Simulation summary

LiYTe2 (No. 156) was studied in PBEsol, where its formation energy equals -1.3 eV/atom.